DFT results

With PBEsol on HSE06 geometries, we obtain for Fe(Al) in AlN (aluminum nitride) (charge +1, spin 2, about C3v symmetry, nucleus: N with 3 Al at 1.90 to 1.94 Å and 1 Fe at 1.91 Å, 1.91 Å from the atom with the most spin, mean of 3 alike) an isotropic hyperfine parameter A_iso of ¹⁴N of 3.71 MHz, a dipolar hyperfine coupling T of ¹⁴N (A∥ = A_iso + 2T) of 1.17 MHz, an e²Qq/h (¹⁴N) of 0.88 MHz and a Voronoi spin population of the atom of 0.198 electrons.
Calculations on the V(N)-Si(B) complex in c-boron nitride (charge -1, spin 1/2, about C1 symmetry, nucleus: N with 4 B at 1.55 to 1.58 Å, 1.55 Å from the atom with the most spin) with PBEsol on HSE06 geometries yield an isotropic hyperfine parameter A_iso of ¹⁴N of 9.60 MHz, a dipolar hyperfine coupling T of ¹⁴N (A∥ = A_iso + 2T) of 2.18 MHz and a Voronoi spin population of the atom of 0.037 electrons.
With DFT-HSE06, we obtain for the Mg(Ga)-Fe(Ga) complex in GaN (gallium nitride) (charge -1, spin 5/2, about Cs symmetry, nucleus: N with 2 Ga at 1.91 Å, 1 Fe at 1.92 Å and 1 Mg at 2.04 Å, 1.92 Å from the atom with the most spin) an isotropic hyperfine parameter A_iso of ¹⁴N of 5.19 MHz, a dipolar hyperfine coupling T of ¹⁴N (A∥ = A_iso + 2T) of 0.83 MHz, an e²Qq/h (¹⁴N) of -1.43 MHz, an EFG asymmetry (V_xx − V_yy)/V_zz of 0.69, a Voronoi spin population of the atom of 0.211 electrons and a s-projected spin magnetization within the atom's PAW sphere of 0.010 electrons.